Calculated properties

r²SCAN run on Sc2BC2 in I4/mmm, neutral point defect He_i, 25-atom cell finished: largest displacement magnitude among host-lattice atoms = 0.147 Å
GGA-PBE run on WSiC2 in P6_3mc, neutral point defect W_i, 32-atom cell finished: largest displacement magnitude among host-lattice atoms = 1.605 Å
GGA-PBE run on GaAl6BP8 in P-42m, neutral P vacancy (next to 1 B), 32-atom cell finished: largest displacement magnitude among host-lattice atoms = 0.573 Å
rev-vdW-DF2 run on C in R-3m, neutral C interstitial, 36-atom cell finished: largest displacement magnitude among host-lattice atoms = 0.146 Å
GGA-PBE run on ordered Hf0.5Zr0.5N in P4/mmm, neutral point defect N_i, 32-atom cell finished: largest displacement magnitude among host-lattice atoms = 0.346 Å
r²SCAN run on Hf3Zr2N5 in C2/m, neutral N interstitial, 30-atom cell finished: largest displacement magnitude among host-lattice atoms = 0.338 Å
PBE+D3(BJ) run on WMoS4 in P-6m2, neutral Mo interstitial, under -3% of biaxial strain in the (0001) plane, 24-atom cell finished: largest displacement magnitude among host-lattice atoms = 0.954 Å
GGA-PBE run on AlB2-type YB2 in P6/mmm, neutral O interstitial, 24-atom cell finished: largest displacement magnitude among host-lattice atoms = 0.435 Å
GGA-PBE run on AlSb in Cmc2_1, neutral point defect Al_i, under -1% of biaxial strain in the (10-10) plane, 32-atom cell finished: largest displacement magnitude among host-lattice atoms = 0.080 Å
LDA run on Nb2GaC in P63/mmc, neutral H interstitial, 32-atom cell finished: largest displacement magnitude among host-lattice atoms = 0.087 Å
rev-vdW-DF2 run on ordered Sn0.5Ge0.5O in P4/nmm, neutral point defect H_i, under -0.75% of biaxial strain in the (001) plane, 32-atom cell finished: largest displacement magnitude among host-lattice atoms = 0.419 Å
GGA-PBEsol run on MnSe in C2/m, neutral point defect Se_i, under +2% of biaxial strain in the (11-20) plane, 36-atom cell finished: largest displacement magnitude among host-lattice atoms = 1.129 Å
GGA-PBE run on ordered Hf0.5Ti0.5N in P4/mmm, neutral point defect H_i, 32-atom cell finished: largest displacement magnitude among host-lattice atoms = 0.176 Å
GGA-PBE run on Ba2ScTaO6 in Amm2, neutral O vacancy (next to 1 Ta), 30-atom cell finished: largest displacement magnitude among host-lattice atoms = 0.140 Å
GGA-PBEsol run on cuprite Cu2O, neutral point defect H_i, 24-atom cell finished: largest displacement magnitude among host-lattice atoms = 0.294 Å
r²SCAN+rVV10 run on TaMoSe2Te2 in P3m1, neutral H interstitial, 24-atom cell finished: largest displacement magnitude among host-lattice atoms = 0.082 Å
GGA-PBEsol run on ZnCdMgO3 in Imm2, neutral point defect H_i, 30-atom cell finished: largest displacement magnitude among host-lattice atoms = 0.323 Å
GGA-PBEsol run on ordered Mg0.25Cd0.25Zn0.5O in P3m1, neutral point defect Cd_i, 32-atom cell finished: largest displacement magnitude among host-lattice atoms = 1.057 Å
PBE+D3(BJ) run on 1T-TiSe2 in P-3m1, neutral H interstitial, 27-atom cell finished: largest displacement magnitude among host-lattice atoms = 0.142 Å
GGA-PBEsol run on Al3PAs2 in P3m1, neutral Li interstitial, 24-atom cell finished: largest displacement magnitude among host-lattice atoms = 0.069 Å
GGA-PBE run on Si7C in P-43m, neutral Cu interstitial, 32-atom cell finished: largest displacement magnitude among host-lattice atoms = 0.082 Å
GGA-PBEsol run on NaLiTaNbO6 in C2, neutral O vacancy (site 1 of 3), 30-atom cell finished: largest displacement magnitude among host-lattice atoms = 0.219 Å
r²SCAN run on MnRb2S2 in Ibam, neutral point defect H_i, 30-atom cell (remark: not the ground state) finished: largest displacement magnitude among host-lattice atoms = 0.456 Å
LDA run on alpha-quartz GeO2, neutral point defect H_i, 27-atom cell finished: largest displacement magnitude among host-lattice atoms = 0.435 Å
LDA run on ordered LaCl1.5I1.5 in Amm2, neutral point defect La_i, 24-atom cell finished: largest displacement magnitude among host-lattice atoms = 0.733 Å
GGA-PBE run on rock salt TiN in Fm-3m, neutral point defect C_i, 32-atom cell finished: largest displacement magnitude among host-lattice atoms = 1.266 Å
GGA-PBEsol run on AgLiNa6S4 in P-1, neutral point defect V_S (next to 1 Ag), 24-atom cell finished: largest displacement magnitude among host-lattice atoms = 0.385 Å
r²SCAN run on SnSiO4 in P21, neutral O vacancy (site 2 of 4), 24-atom cell finished: largest displacement magnitude among host-lattice atoms = 0.580 Å
GGA-PBEsol run on ThSb2 in Cmme, neutral B interstitial, under +1.5% of biaxial strain in the (110) plane, 24-atom cell finished: largest displacement magnitude among host-lattice atoms = 0.081 Å
GGA-PBEsol run on Na3PaF8 in I4/mmm, neutral Pa interstitial, 24-atom cell finished: largest displacement magnitude among host-lattice atoms = 0.647 Å
GGA-PBE run on ordered Cd0.5Zn0.5O in P-4m2, neutral point defect Cu_i, 32-atom cell finished: largest displacement magnitude among host-lattice atoms = 0.951 Å
GGA-PBE run on KAuCl4 in P21/c, neutral Au interstitial, 24-atom cell finished: largest displacement magnitude among host-lattice atoms = 0.400 Å